Simulation summary

Crystal; Theory; Result
GaAs/AlAsP (P content 6.25%) interface grown on GaAs(001); HSE06 with spin–orbit coupling; "band offset CBM(AlAs₀.₉₃₇₅P₀.₀₆₂₅) − CBM(GaAs) 0.0659 eV; band offset VBM(GaAs) − VBM(AlAs₀.₉₃₇₅P₀.₀₆₂₅) 0.617 eV; calculated band gap Eg of GaAs 1.30 eV; calculated band gap Eg of AlAs₀.₉₃₇₅P₀.₀₆₂₅ 1.99 eV"
GaAsP (P content 6.25%)/InGaP (In content 25%) interface grown on Al₀.₃₇₅Ga₀.₆₂₅P(110); HSE06 with spin–orbit coupling; "band offset CBM(In₀.₂₅Ga₀.₇₅P) − CBM(GaAs₀.₉₃₇₅P₀.₀₆₂₅) 0.0593 eV; band offset VBM(GaAs₀.₉₃₇₅P₀.₀₆₂₅) − VBM(In₀.₂₅Ga₀.₇₅P) 0.561 eV; calculated band gap Eg of GaAs₀.₉₃₇₅P₀.₀₆₂₅ 1.23 eV; calculated band gap Eg of In₀.₂₅Ga₀.₇₅P 1.85 eV"
InAs/AlGaSb (Al content 37.5%) interface grown on InAs(001); HSE06 with spin–orbit coupling; "band offset CBM(Al₀.₃₇₅Ga₀.₆₂₅Sb) − CBM(InAs) 1.22 eV; band offset VBM(InAs) − VBM(Al₀.₃₇₅Ga₀.₆₂₅Sb) -0.458 eV; calculated band gap Eg of InAs 0.300 eV; calculated band gap Eg of Al₀.₃₇₅Ga₀.₆₂₅Sb 1.06 eV"
SiGe (Ge content 75%)/Ge interface grown on Ge(001); HSE06 with spin–orbit coupling; "band offset CBM(Ge) − CBM(Si₀.₂₅Ge₀.₇₅) 0.0787 eV; band offset VBM(Si₀.₂₅Ge₀.₇₅) − VBM(Ge) -0.151 eV; calculated band gap Eg of Si₀.₂₅Ge₀.₇₅ 0.788 eV; calculated band gap Eg of Ge 0.716 eV"